First-principles data

Calculations on a (001)-oriented SiGe surface [P4<sub>1</sub>22] (6.9 Å film, hydrogen-capped) with PBEsol yield a distance between the film's outermost nuclei other than H of 5.380 Å and a shortest distance between two atoms other than H of 2.338 Å.
With r²SCAN, we obtain for the (100) surface of Ge [P43212] (11.9 Å film, hydrogen-capped) a distance between the film's outermost nuclei other than H of 10.95 Å and a shortest distance between two atoms other than H of 2.447 Å.
Calculations on the (100) surface of GeSi2 [P21/m] (11.0 Å film, hydrogen-capped) with HSE06 yield a distance between the film's outermost nuclei other than H of 9.578 Å and a shortest distance between two atoms other than H of 2.344 Å.
Calculations on a (001)-oriented SiSn surface [I2<sub>1</sub>3] (10.7 Å film, hydrogen-capped) with r²SCAN yield a distance between the film's outermost nuclei other than H of 8.900 Å and a shortest distance between two atoms other than H of 2.380 Å.
Calculations on a (100)-oriented GeSi<sub>5</sub> surface [Pmn2<sub>1</sub>] (7.7 Å film, hydrogen-capped) with HSE06 yield a distance between the film's outermost nuclei other than H of 5.834 Å and a shortest distance between two atoms other than H of 2.340 Å.
Calculations on a (010)-oriented Si<sub>3</sub>Ge<sub>2</sub>Sn surface [Cm] (6.0 Å film, hydrogen-capped) with HSE06 yield a distance between the film's outermost nuclei other than H of 4.149 Å and a shortest distance between two atoms other than H of 2.345 Å.
With r²SCAN, we obtain for a (010)-oriented SnSiGe<sub>2</sub> surface [Imm2] (13.6 Å film, hydrogen-capped) a distance between the film's outermost nuclei other than H of 11.03 Å and a shortest distance between two atoms other than H of 2.374 Å.
Calculations on a (100)-oriented Si<sub>2</sub>GeSn surface [Ama2] (6.0 Å film, hydrogen-capped) with r²SCAN yield a distance between the film's outermost nuclei other than H of 4.545 Å and a shortest distance between two atoms other than H of 2.383 Å.